| compound | space group | system | functional | remark | result |
|---|---|---|---|---|---|
| BaNiGe | Pnma, No. 62 | (010)-oriented surface, 4.2-Å-thick slab | r2SCAN | - | specific surface energy 1.1 J/m^2 |
| Ga₄N₂PAs | Pm, No. 6 | Zn_Ga center (site 1 of 4), 1 of 16 replaced | r2SCAN+SOC | - | substitution energy 0.4 eV |
| TiIrGe | P6₃/mmc, No. 194 | - | HSE06 | - | D(E) averaged from about 0.4 eV below to about 0.4 eV above EF 0.444 states/eV per atom |
| ZrNiCuAl | P-3m1 | - | r2SCAN | - | unit-cell parameter a 4.140 Å; lattice parameter c 8.021 Å |
| InGa4P5 | R3m | neutral P vacancy (site 5 of 5), 30-atom cell, from the pure elements | BLYP+D3(BJ) | doubtful: it includes the strain energy of another functional's geometry | formation energy E_f 3.0 eV |
| Au3CuIn | Pmmn | (100) surface, 8.3 Å film | HISS | doubtful: it includes the strain energy of another functional's geometry | specific surface energy 0.9 J/m^2 |
| Mg₃Zn₂CdS₃Se₃ | Cm, No. 8 | - | r2SCAN | - | heat of formation -1.2 eV per atom |
| Sc4CoSb | C2/c | neutral Sc vacancy (12-fold site), 24-atom cell | r2SCAN | - | maximum host-atom displacement Δr_max 0.244 Å |
| ZnIn₂GeN₄ | Fmm2, No. 42 | - | r2SCAN | - | mean atomic volume 13 Å³ per atom |
| Sc₃AsS₂ | Immm, No. 71 | Sᵢ⁰ center, 30-atom supercell | HSE06 | - | D(E) averaged from about 0.4 eV below to about 0.4 eV above EF 0.345 states/eV per atom |
| Ru₅Rh₃Pt₂ | P3m1, No. 156 | - | WC | - | D(E) averaged from about 0.4 eV below to about 0.4 eV above EF 1.176 states/eV per atom |
| Pd₄Ni₂Ge₂Si | Amm2, No. 38 | (010)-oriented surface, 10.9-Å-thick slab | r2SCAN | - | mean nearest-neighbour distance 2.395 Å; geometric slab thickness excluding atomic radii 9.491 Å; minimum interatomic distance 2.281 Å |
| Hf₂MoZn₂ | Cmmm, No. 65 | (100)-oriented surface, 5.4-Å-thick slab | r2SCAN | - | computed electronic band gap 0.0 eV |
| NiSiSe | Pca21 | (010) surface, 11.4 Å film | LDA | - | ionisation energy 5.5 eV |
| NbMo₂Se₆ | - | free-standing 2D crystal | BEEF-vdW | - | ionisation energy 5.6 eV |
| Cd₇ZnSe₈ | Cm, No. 8 | Cl_Se center (site 1 of 8), 1 of 16 replaced | r2SCAN | - | unit-cell parameter a 29.12 Å; cell length b 4.301 Å; lattice parameter c 7.507 Å; ⟨d⟩ from the doped site to its 4 NNs 2.775 Å; change in cell volume per atom 1.287 % |
| Ni₅Ga₆ | C2/m, No. 12 | - | r2SCAN | - | D(E) averaged from about 0.4 eV below to about 0.4 eV above EF 0.401 states/eV per atom |
| YMn₂Ga₄ | I4/mmm, No. 139 | (101)-oriented surface, 8.0-Å-thick slab | r2SCAN | - | net magnetic moment μ 1.1 μB/atom |
| V₃Mo₂Ru | P4/mmm, No. 123 | (110)-oriented surface, 4.3-Å-thick slab | r2SCAN+SOC | doubtful | D(E) averaged from about 0.2 eV below to about 0.2 eV above EF 1.229 states/eV per atom |
| Ti3W2Zn | - | (110) film, about 9 Å thick, with Hf for the outermost Ti | BLYP | - | WF 3.6 eV |
| WMoS₃Se | Imm2, No. 44 | v_W⁰ center, 24-site supercell, all Δμ = 0 relative to the elemental phases | r2SCAN+D3(BJ) | - | formation energy E_f 5.4 eV |
| Mg₄NiO₅ | C2/m, No. 12 | (100)-oriented surface, 4.3-Å-thick slab | r2SCAN+rVV10 | - | largest single-site spin moment (m_max) 1.212 μB |
| Ti₂FePt | P4/mmm, No. 123 | (110)-oriented surface, 10.1-Å-thick slab | r2SCAN | - | mean nearest-neighbour distance 2.522 Å; geometric slab thickness excluding atomic radii 8.477 Å; minimum interatomic distance 2.357 Å |
| Cs₂NaTiF₆ | Fm3̄m, No. 225 | v_Cs⁰ center, 30-site supercell, all Δμ = 0 relative to the elemental phases | PBEsol | - | formation energy E_f 1.2 eV |
| H₄MnS₂Cl₂ | C2/m, No. 12 | - | SCAN | doubtful: it includes the strain energy of another functional's geometry | heat of formation -0.6 eV per atom |
| Cr2GaSe4 | Fd-3m | - | HSE06 | - | D(E) averaged from about 0.4 eV below to about 0.4 eV above EF 0.231 states/eV per atom; DOS spin polarization near EF 76.78 %; largest single-site spin moment (m_max) 3.427 μB |
| Ti₃VCN₃ | R3m, No. 160 | (112̄0)-oriented surface, 7.4-Å-thick slab | vdW-DF-C09 | doubtful: it includes the strain energy of another functional's geometry | specific surface energy 3.5 J/m^2 |
| chalcopyrite copper aluminum selenide | - | Ni_Cu center, 10% Ni-doped | PBEsol | - | computed occupied-unoccupied gap 0.049 eV |
| Na₂CdSiSe₄ | I4̄, No. 82 | (100)-oriented surface, 10.0-Å-thick slab | HSE06 | - | computed lowest direct bandgap 2.952 eV |
| MgSn₂Sb₂ | Cmc2₁, No. 36 | (100)-oriented surface, 4.7-Å-thick slab | PBEsol | - | computed electronic band gap 0.3 eV |
| scheelite-type potassium tetraoxoruthenate(VII) | - | K-site Rb, 1 out of 4 | PET-OMat-S (machine-learned potential) | - | substitution energy 0.0 eV |
| TaAsTe | Immm, No. 71 | (001)-oriented surface, 6.4-Å-thick slab | HSE06 | - | WF 4.9 eV |